Calculated properties

Q: What does BSE on r2SCAN give for (SF3)(BF4) (I23) (element: S)?
A: The depth of the S K edge's first peak under the conduction band by the Bethe-Salpeter equation is 8.6 eV and the linear dichroism of the S K edge is 0.00 Mb.